| compound | symmetry | system | theory | remark | result |
|---|---|---|---|---|---|
| ordered Ba0.25Sr0.75TiO3 | I4mm, no. 107 | (100) surface plane, top layer BaSr3O4, then Ti4O8, from the bulk band edges | DFT-HSE06 | - | CBM depth below vacuum 0.9 eV |
| wurtzite AlN | P63mc | Cl on N's site, in the growth that favours it most | r2SCAN with HSE06 band edges | - | energy of formation for net charge +2 with the electron chemical potential at the VBM -2.85 eV |
| Bi1 In1 Te2 | R3m, no. 160 | point defect Vac_Bi | r2SCAN+rVV10 with HSE06 band edges | further charges may be stable; The perfect crystal gains by a distortion that a defect or a carrier set off in another calculation, so it is probably unstable at 0 K, and these numbers are for the undistorted form | ε(0/-1) − E_v 0.00 eV; E_c − ε(0/-1) 0.15 eV; ε(-1/-2) − E_v 0.00 eV; E_c − ε(-1/-2) 0.14 eV; ε(-2/-3) − E_v 0.01 eV; E_c − ε(-2/-3) 0.14 eV |
| double perovskite Ba2LuSbO6 | - | (111) surface plane, top layer a half-occupied layer of Lu, then BaO3, from the bulk band edges | DFT-HSE06 | - | valence band maximum below the vacuum level 4.0 eV |
| Ca1 Co2 Si2 | I4/mmm, no. 139 | (101) surface plane, top layer a half-occupied layer of Ca, then Co | DFT-r2SCAN | - | Δz of surface Ca (positive away from the slab center) -0.07 Å |
| ordered Ga1.75Al0.25O3 | P-1, no. 2 | point defect Si_Al | r2SCAN with HSE06 band edges | - | ε(+1/0) − E_v 4.34 eV; E_c − ε(+1/0) 0.03 eV |
| BiCuP2Se6 | P-31c | - | r2SCAN+rVV10 | - | single-layer electron affinity 4.07 eV; geometric thickness of one layer (without vdW radii) 3.45 Å; layer strain upon isolation from the bulk 0.0 %; interlayer spacing in the crystal 6.65 Å; closest interlayer contact distance 3.80 Å |
| rutile SnO2 | P42/mnm | Ta on Sn's site | DFT-HSE06 | shallow levels aren't counted | stable charge state for all Fermi levels in the gap 1 e |
| Cu1 Ni1 Rh1 Zn1 | F-43m, no. 216 | neutral point defect Vac_Zn, Zn-rich regime | DFT-r2SCAN | - | formation energy without structural relaxation 2.90 eV; Δμ_tot -0.2 μ_B |
| Y(SeO3)F | P21/m | neutral F vacancy, F-rich | DFT-r2SCAN | - | formation enthalpy 6.8 eV |
| Na1 Nd1 O4 Ti1 | P4/nmm, no. 129 | point defect Vac_O, 2c site (0.25, 0.25, 0.91) | DFT-HSE06 | The perfect crystal gains by a distortion that a defect or a carrier set off in another calculation, so it is probably unstable at 0 K, and these numbers are for the undistorted form; 4f levels left out | ε(+2/+1) − E_v 3.64 eV; E_c − ε(+2/+1) 0.65 eV; ε(+1/0) − E_v 3.71 eV; E_c − ε(+1/0) 0.58 eV |
| Ba3TiS5 | I4/mcm | (110) surface, ending in Ba over 2 S, from the bulk band edges | r2SCAN+rVV10 | - | valence band maximum below the vacuum level 4.5 eV |
| Al3 Hf3 N1 | Fd-3m, no. 227 | silver dissolved at low concentration | DFT-r2SCAN | it replaces Al; with a chemical potential of -0.55 eV for the replaced atom | dissolution energy from the elemental solute -0.46 eV |
| Ba1 Cu1 P3 Si2 | P21/m, no. 11 | point defect Vac_Si | DFT-HSE06 | further charges may be stable | ε(+2/0) − E_v 0.26 eV; E_c − ε(+2/0) 0.87 eV |
| Al2 O9 Y4 | P21/c, no. 14 | (20-1) surface plane, top layer a half-occupied layer of AlO2, then a half-occupied layer of Y4O5, a half-occupied layer of AlO2 and AlO2, from the bulk band edges | DFT-HSE06 | - | valence band maximum below the vacuum level 6.9 eV |
| MnP-type NiSi | - | tin dissolved at low concentration | DFT-r2SCAN | it replaces Si | solution energy at the solubility limit 1.08 eV; change in volume on solute incorporation 9.1 Å³ per solute atom |